Calculated properties

orthorhombic ZrTiGeSi3 in No. 51; DFT-r2SCAN; average volume per atom: 16 Å^3/atom
orthorhombic GeMoO4 (310) surface in No. 65; r²SCAN+U; surface energy per unit area: 1.3 J m⁻²
KWO3 in Cmcm, (010) surface; DFT-r2SCAN; surface energy per unit area: 0.2 J m⁻²
SrB5C2N2H3 in Cmc21; a calculation of effective masses (r²SCAN on HSE06's structure, without spin-orbit coupling); avg. mh*: 0.78 m0; hole effective mass in the lightest direction: 0.43 m0; hole density-of-states effective mass: 3.03 m0; splitting between the top two valence bands at the VBM: 0.53 eV; smallest energy separation to the next band among states near the valence band maximum: 0.40 eV; energy separation between the VBM and the opposite-spin valence band edge: 0.00 eV
wulfenite (PbMoO4) in I41/a, (112) surface; r²SCAN+U; surface energy per unit area: 0.3 J m⁻²
tetragonal Sn2Ta2O7 in No. 122; DFT-HSE06; calculated energy band gap: 2.2 eV
KNbSe2 in P63/mmc; DFT-HSE06; calculated energy band gap: 1.1 eV
monoclinic RhGeRuTe3 (010) surface in No. 4; r²SCAN+rVV10; surface energy per unit area: 0.9 J m⁻²
CsZr2N3 in P63/mmc; DFT-r2SCAN; total magnetic moment per atom: 0.0 μB per atom
triclinic Ag7Ga8MoTe4S12 in No. 1; DFT-r2SCAN; average volume per atom: 24 Å^3/atom
Ni3Ga2Ge in P-3m1; DFT-r2SCAN; formation energy: -0.2 eV/atom
hexagonal RbAu in No. 194; DFT-HSE06; calculated energy band gap: 3.2 eV
Cd(OH)F in R3m; r²SCAN+rVV10; mass density: 4.87 g cm⁻³; energy above the convex hull of competing phases: 43 meV/atom; E_coh: 3.53 eV/atom
Mn3FeSi4 in R3; DFT-r2SCAN; largest atom-resolved magnetic moment: 2.11 μB; μ0M: 0.91 T; modulus of the electron spin polarization P(EF): 53 %; lowest energy among non-FM spin configurations, referenced to FM: 55 meV per magnetic atom
tetragonal tungsten bronze Ba3Ta5O15; DFT-r2SCAN; bulk elastic modulus: 188 GPa
trigonal Ga2Al4O9 in No. 158; DFT-r2SCAN; total magnetic moment per atom: 0.0 μB per atom